Calculated properties

1. a-HfO2 slab with 6.7 surface OH per nm², reaction O-H* + Si(nPr)Cl3 → O-Si(nPr)Cl2* + HCl (Si(nPr)Cl3 = trichloro(propyl)silane), A = 1.19 nm² per cell: rev-vdW-DF2//r2SCAN+rVV10 (remark: r2SCAN+rVV10 missed its lab check on barriers; a higher saddle may lie on the way; includes a rearrangement of the surface; one patch of a glass that a learned potential made; other bonds change too; the saddle may be that of another motion) activation barrier relative to the adsorbed state 0.36 eV
2. a-SiO2 slab with 4.1 surface OH per nm², reaction O-H* + Ru(EtCp)2 → O-Ru(EtCp)* + EtCpH (Ru(EtCp)2 = bis(ethylcyclopentadienyl)ruthenium) at a full inhibitor layer of (dimethylamino)dimethyl(3,3,3-trifluoropropyl)silane (bound by SiMe2(C2H4CF3)(NMe2) + H* → SiC5H10F3* + C2H7N; 2.1 per nm²), A = 1.45 nm² per cell: r2SCAN+rVV10 (remark: not checked against measurements; an unconfirmed saddle; one patch of a glass that a learned potential made; the slab has a lower form) transition-state energy referenced to the reactants at infinite separation 1.97 eV, activation barrier relative to the adsorbed state 2.78 eV
3. TiN(100) (clean surface), reaction [C2H5S]* + MoCl5 → Cl* + [C2H5S]MoCl4* at a full inhibitor layer of diethyl disulfide (bound by Et2S2 → 2 C2H5S*; 2.8 per nm²), less one molecule per cell,, A = 1.78 nm² per cell: optB88-vdW//r2SCAN+rVV10 (remark: not checked against measurements) ΔE_rxn (separated reactants → separated products) -0.60 eV
4. pristine W(110), reaction WF6 → WF5* + F* at a full inhibitor layer of aniline (bound by aniline → C6H6N* + ½ H2; 2.7 per nm²), less one molecule per cell,, A = 1.48 nm² per cell: r2SCAN+rVV10 net Bader charge of the reacting F atom at the TS -0.74 e
5. bare Cu(111), reaction [C4H9S]* + CoCp(CO)2 → [C4H9S]Co(C5H5)(CO)* + CO (CoCp(CO)2 = dicarbonyl(cyclopentadienyl)cobalt) at a full inhibitor layer of butanethiol (bound by BuSH → C4H9S* + ½ H2; 6.1 per nm²), less one molecule per cell,, 1.48 nm² cell: rev-vdW-DF2//r2SCAN+rVV10 (remark: not checked against measurements; the top may be a constrained point on the way into the layer) transition-state energy referenced to the reactants at infinite separation 1.83 eV, activation barrier relative to the adsorbed state 2.24 eV
6. bare Ru(0001), reaction HfCl4 → HfCl4* (between the inhibitors) at a full inhibitor layer of butyltrihydroxysilane (bound by Si(nBu)(OH)3 → SiC4H11O3* + ½ H2; 5.1 per nm²), less one molecule per cell,, 1.57 nm² cell: optB88-vdW//r2SCAN+rVV10 (remark: not checked against measurements; the reference layer relaxed to a lower form) ΔEr for forming the adsorbed products from the non-interacting reactants -1.72 eV